compound  space group  method  remark  result
trigonal Hf-Ti-Au compound Hf2TiAu9  P-3m1  r²SCAN  -  D_calc 16.56 g/cm³; average nearest-neighbor distance 2.940 Å; a-axis lattice constant 5.908 Å; length of lattice vector c 7.223 Å; average distance d_avg from Ti to the 12 nearest atoms 2.951 Å; average distance d_avg from Hf to the 12 nearest atoms 2.953 Å
trigonal SrMgCo2Si2 (strontium magnesium cobalt silicide)  P-3m1  r²SCAN  -  D_calc 4.586 g/cm³; average nearest-neighbor distance 2.493 Å; a-axis lattice constant 4.077 Å; length of lattice vector c 7.192 Å; mean Co-site bond distance (CN = 7) 2.439 Å
rhombohedral Sc-Ru-Ir compound Sc2Ru3Ir  R-3m  GGA-PBEsol  -  D_calc 10.14 g/cm³; average nearest-neighbor distance 2.697 Å; a-axis lattice constant 5.076 Å; length of lattice vector c 12.89 Å; mean Ru-site bond distance (CN = 6) 2.559 Å
tetragonal Ag-Cu-Sn compound AgCuSn2  P4/mmm  r²SCAN  -  D_calc 8.446 g/cm³; average nearest-neighbor distance 2.942 Å; a-axis lattice constant 3.134 Å; length of lattice vector c 8.185 Å; mean Cu-site bond distance (CN = 12) 2.963 Å
orthorhombic Ta2VN3 (tantalum vanadium nitride)  Ima2  r²SCAN  doubtful: two programs disagree under PBEsol  D_calc 11.80 g/cm³
Cu2ZnSnS2Se2  C2  r²SCAN  -  D_calc 5.175 g/cm³; average nearest-neighbor distance 2.348 Å; a-axis lattice constant 12.44 Å; unit-cell edge length b 5.536 Å; length of lattice vector c 5.551 Å; ∠(a, c) of the conventional cell 116.4 deg
monoclinic Au2 Ga1 In1 Se2 Te2  C2  r²SCAN  -  D_calc 7.090 g/cm³; average nearest-neighbor distance 2.553 Å; a-axis lattice constant 8.803 Å; unit-cell edge length b 11.97 Å; length of lattice vector c 6.192 Å; ∠(a, c) of the conventional cell 134.6 deg
rhombohedral Mg2 Se1 Te1  R-3m  r²SCAN  -  D_calc 4.551 g/cm³; average nearest-neighbor distance 2.825 Å; a-axis lattice constant 4.037 Å; length of lattice vector c 19.79 Å; minimum nearest-neighbour distance for Mg 2.793 Å
cubic Mg-Sc-Ag compound Mg2ScAg  F-43m  r²SCAN  -  D_calc 4.168 g/cm³; average nearest-neighbor distance 2.965 Å; a-axis lattice constant 6.847 Å; mean Ag-site bond distance (CN = 8) 2.965 Å
monoclinic Ca1 Nb1 O6 Sb1  Cm  r²SCAN  -  D_calc 4.678 g/cm³; average nearest-neighbor distance 1.939 Å; a-axis lattice constant 10.05 Å; unit-cell edge length b 3.851 Å; length of lattice vector c 7.236 Å; ∠(a, c) of the conventional cell 117.2 deg
tetragonal AuCd2InS4 (gold cadmium indium sulfide)  I-42m  HSE06  -  D_calc 5.552 g/cm³; average nearest-neighbor distance 2.503 Å; a-axis lattice constant 5.861 Å; length of lattice vector c 11.58 Å; mean Au-site bond distance (CN = 4) 2.539 Å
SrAu2Al  R-3m  r²SCAN  -  D_calc 8.887 g/cm³; average nearest-neighbor distance 2.823 Å; a-axis lattice constant 4.477 Å; length of lattice vector c 16.42 Å; mean Au-site bond distance (CN = 6) 2.750 Å